Computed values

[r2SCAN meta-GGA] Ag5As (space group Cmmm, orthorhombic): C44 = 30.1 GPa, C55 = 41.2 GPa, C66 = 29.0 GPa
[r2SCAN+rVV10] Nb3K2Br9 (space group C2/m, monoclinic) (remark: elastically unstable): C46 = -0.8 GPa